| Formula | Symmetry | Theory | Calculated band gap E$_g$ [eV] |
|---|---|---|---|
| Zn$_2$OSe | I$\bar{4}$2d, #122 | r2SCANh | 1.81 |
| Y$_6$N | R$\bar{3}$, #148 | r2SCAN | 0.00 |